Calculated properties

NaN3 in R-3m, -1.6% biaxial strain in the (0001) plane | r²SCAN | strain normal to the (0001) plane 0.662 %
Ta2MoN3 in P-6m2 | PET-MAD-S 1.6 (machine-learned potential) | elastic constant C44 130.4 GPa | Poisson's ratio (Hill average) 0.243 | longitudinal speed of sound in a polycrystal 6.123 km/s | transverse speed of sound in a polycrystal 3.566 km/s | elastic Debye temperature 537.0 K